DFT results

According to DFT (r2SCAN), an O atom (of a hydroxyl; neighbours Zn at 2.12 Å (which has 3 O), In at 2.18 Å (5 O), In at 2.32 Å (5 O); H at 0.967 Å; 0.97 Å from the defect) at interstitial H (charge -1; as a hydroxyl; nearest metals In at 2.5 Å, Zn at 2.6 Å, In at 2.8 Å, Zn at 2.8 Å and Zn at 2.8 Å) in underdense amorphous InGaZnO4 of density 4.75 g/cm³ (remark: not checked against measurements; a learned potential made the glass; metals trap two of the electrons, and in HSE06 such forms are almost never as stable as charge +1; includes a lasting rearrangement of the glass; without the cell's charged background, about 0.2 eV higher per unit of positive charge; with the core hole its sign may differ) has an initial-state oxygen 1s core-electron binding energy minus its mean value in the film without defects of 0.96 eV and an initial-state O 1s core-level binding energy shift relative to the same atom in the defect-free structure of 1.30 eV.